Task: estimate the LDA result for Bi substituting for Te (site 3 of 3) in Ga4Te3Se (space group P-3m1) (1 in 18) (remark: doubtful: it includes the strain energy of another functional's geometry).
Answer: energy of substitution 1.24 eV

Q: What does revTPSS give for As substituting for S (site 2 of 3) in NbWS3Te (space group P3m1) (1 in 12) (remark: doubtful: it includes the strain energy of another functional's geometry)?
A: The energy of substitution is 1.60 eV.

Q: What does r2SCAN give for substitutional Si on the As site (site 2 of 3) in As<sub>3</sub>Ga<sub>5</sub>P<sub>2</sub> (space group #8) (1 in 9) (remark: doubtful: it includes the strain energy of another functional's geometry)?
A: The energy of substitution is 1.63 eV.

Task: estimate the LDA result for substitutional P on the S site in MoS<sub>2</sub>Se<sub>2</sub>Ta (space group #187) (1 in 8) (remark: doubtful: it includes the strain energy of another functional's geometry).
Answer: energy of substitution 2.15 eV

Q: What does LDA give for O substituting for C in HfZrC2 (space group R-3m) (1 in 14) (remark: doubtful: it includes the strain energy of another functional's geometry)?
A: The energy of substitution is -4.86 eV.

Task: estimate the r2SCAN+D3(BJ) result for Ga substituting for Cd in ZnCdGeSiO6 (space group R3) (1 in 4) (remark: doubtful: it includes the strain energy of another functional's geometry).
Answer: energy of substitution 0.98 eV

Q: What does r2SCAN give for substitutional Al on the Si site (8-fold site) in Ge<sub>2</sub>PdPt<sub>3</sub>Si<sub>2</sub> (space group #6) (1 in 8)?
A: The energy of substitution is -0.90 eV.

Q: What does PBEsol give for substitutional Sc on the Nb site in NbO<sub>4</sub>Zr (space group #115) (under -2.4% of biaxial strain in the (001) plane, 1 in 4)?
A: The energy of substitution is -4.32 eV.

Task: estimate the PBEsol result for substitutional Sn on the Ga site in GaIn<sub>3</sub>P<sub>3</sub>Sb (space group #160) (1 in 4) (remark: doubtful: it includes the strain energy of another functional's geometry).
Answer: energy of substitution 0.95 eV

Task: estimate the SevenNet-l3i5 (machine-learned potential) result for substitutional Ga on the Hg site in HgSe<sub>2</sub>Zn (space group #160) (under -1% of biaxial strain in the (0001) plane ({111} on the underlying cubic axes), 1 in 7).
Answer: energy of substitution -1.20 eV

Task: estimate the SevenNet-l3i5 (machine-learned potential) result for substitutional Mg on the Mn site in MnNi<sub>6</sub>Pt (space group #225) (1 in 4).
Answer: energy of substitution -0.47 eV

Q: What does PBE+D3(BJ) give for Ta substituting for Sn (site 2 of 2) in Ti2Sn2S7Se (space group P3m1) (1 in 6)?
A: The energy of substitution is -1.42 eV.